When a vacancy of N next to interstitial H in Si2N2O [Cmc21] (charge -2, C1 symmetry, local vibrational mode: the only one, mainly a stretch of Si-H) is calculated with DFT (r2SCAN) (remark: the neighbours' giving way would lower it by roughly 2%), the anharmonic fundamental wavenumber (along this mode alone) is 1741 cm-1, the anharmonic first-overtone wavenumber is 3433 cm-1, the anharmonic fundamental wavenumber (with D in place of H) is 1259 cm-1, the anharmonic H/D wavenumber ratio is 1.383 and the anharmonic change of the wavenumber (from the harmonic one) is -2.9 %.